Calculated properties

| formula | symmetry | system | method | remark | result |
|---|---|---|---|---|---|
| magnesium monoxide (MgO) | - | germanium replacing magnesium (Ge_{Mg}), neutral, defect concentration 1 × 10²⁰ cm⁻³ | r²SCAN + T-matrix and Boltzmann transport | this method missed its lab check | mean phonon relaxation rate due to defect scattering at 2 THz 0.62 ns⁻¹; mean phonon relaxation rate due to defect scattering at 3 THz 6.5 ns⁻¹; mean phonon relaxation rate due to defect scattering at 4 THz 170 ns⁻¹; mean phonon relaxation rate due to defect scattering at 6 THz 92 ns⁻¹; mean phonon relaxation rate due to defect scattering at 8 THz 100 ns⁻¹; mean phonon relaxation rate due to defect scattering at 12 THz 140 ns⁻¹ |
| orthorhombic antipolar polymorph of ZrO2 with Pbca symmetry | - | polar-phase (001) in-plane lattice, ε_∥ = +3%, this phase in its lowest-energy epitaxial orientation | r²SCAN+rVV10 | not checked against measurements | shortest pseudocubic lattice parameter 4.907 angstrom; intermediate edge length of the pseudocubic cell 5.213 angstrom; longest edge of the pseudocubic cell 5.429 angstrom |
| interstitial O near the interface of amorphous SiO2 on amorphous InGaZnO4 | - | 2.9 Å into the amorphous InGaZnO4 from interface 2, bonded to 2 O + 1 Zn at charge +2, bonded to 1 In + 1 Si + 2 Zn at charge -2 | HSE06 | one site in one model; its depth differs with its charge; this method missed its lab check | effective correlation energy U_eff at charge state +1 0.41 eV; effective correlation energy U_eff at charge state 0 1.11 eV |
| a-In–Ga–Zn–O with cation ratio In:Ga:Zn = 1:3:2 | - | Ga atom (bonded to 5 O; 3.54 Å from the defect) at interstitial H (charge -1; as H on metal; nearest metals Zn at 1.6 Å, Ga at 1.8 Å, Zn at 2.8 Å, Zn at 2.9 Å and Ga at 2.9 Å) | LAK on r²SCAN geometries | such values missed their lab check; a learned potential made the glass; usually not the lowest form at this charge; the sign means little, as η is near 1 | C_Q (e²qQ/h) of ⁷¹Ga -20.7 MHz |
| hydrolysis of the Si–Ge bond in the SiGe cluster model SiH2(OH)-Ge(SiH3)3 by H2O in aqueous solution | - | microsolvated by 3 additional waters, in pure water, associative channel | ωB97M-V/C-PCM//B3LYP-D4 | this method missed its lab check | Gibbs free energy of the reactant complex relative to the separated reactants at 25 °C 18.0 kJ/mol; G(first intermediate, adduct) − G(separated reactants) at 25 °C 48.3 kJ/mol; ΔG_TS2 (Si-Ge breaking + H transfer, T = 25 °C, relative to the free reactants) 61.1 kJ/mol; G(INT2) − G(separated reactants) at 25 °C (bond broken, new group on the center) 47.9 kJ/mol; Gibbs free energy of TS3 (H transfer) relative to the separated reactants at 25 °C 44.9 kJ/mol; Gibbs energy ΔG of the post-reactive complex relative to the reactants at infinite separation (25 °C) -55.6 kJ/mol |
| IGZO (ZnInGaO4) | R3m, No. 160 | beryllium replacing indium (Be_{In}), ordered model, q = -1, Be relaxed off-site, without phonon–carrier scattering, n_def = 1×10²⁰ cm⁻³, isotropic average | r²SCAN + T-matrix and Boltzmann transport | this method missed its lab check on dopants that give free carriers; the defect's scattering is probably a little low; the real, disordered material conducts heat much less well | κ_lat at room temperature with the defect modeled as a pure force-constant perturbation 19.9 W/(m K) |
| reaction 1/2 [RhCl(PF3)2]2(g) + 1/2 SiH4(g) → Rh(s) + 2 PF3(g) + 1/2 SiCl2(g) + H2(g) | - | - | ωB97M-V with measured sublimation enthalpies | this method missed its lab check | Δ_rH(298 K) 0.49 eV |
| Si(001) with an overlayer of SiO2 | - | O atom (bonded to 2 Si at 1.61 to 1.62 Å with an angle of 145°; 5.3 Å into the amorphous SiO2 from the interface) in a stack | HSE06 | one small model of the interface | O IAO charge (ground state) -0.93 e |